Computed values

At the Boltzmann equation in the hybrid HSE06 level, CuIn2PSe2 (I-4m2) (temperature: 300) shows an orientationally averaged κph at T = 300 K from the BTE with HSE06 force constants of 7.86 W/mK, a HSE06 Boltzmann-transport lattice thermal conductivity κl along the poorest-conducting direction at 300 K of 6.14 W/mK, an anisotropy factor κ_lat(max)/κ_lat(min) at T = 300 K from the BTE with the HSE06 hybrid functional of 1.42, a HSE06 mean relative line width of the phonon modes at 300 K from the Peierls-Boltzmann equation of 2.46 % and a proportion of lattice thermal conductivity due to interband phonon tunnelling at 300 K (Boltzmann transport, HSE06) of 1.04 %.